Formula & Symmetry & Theory & Remark & Result \\
\hline
luzonite (Cu3AsS4) & - & r²SCAN+SOC & The undoped crystal's own electrons and holes change the coefficient by 10 μV/K or more up to 10²⁰ per cm³ at 300 K, up to 10²⁰ at 600 K and up to 10²¹ at 900 K, and the second set's often at heavier doping and lower temperature too. Those values hang on the overlap, and on giving electrons and holes the same relaxation time. r2SCAN can close a real gap. HSE06 gives these bands a gap of 0.72 eV & electrical conductivity per relaxation time σ/τ of the undoped material at 300 K 2.1 ×10¹⁸ per Ω m s; electrical conductivity per relaxation time σ/τ of the undoped material at 600 K 6.5 ×10¹⁸ per Ω m s; electrical conductivity per relaxation time σ/τ of the undoped material at 900 K 12 ×10¹⁸ per Ω m s \\
LaBi5O9 & Cm, #8 & r²SCAN+SOC & The undoped crystal's own electrons and holes change the coefficient by 10 μV/K or more up to 10¹⁸ per cm³ at 900 K, and the second set's often at heavier doping and lower temperature too. Those values hang on the gap, and on giving electrons and holes the same relaxation time. r2SCAN usually makes a gap too narrow. HSE06 gives these bands a gap of 2.06 eV & electrical conductivity per relaxation time σ/τ of the undoped material at 900 K 0.0011 ×10¹⁸ per Ω m s \\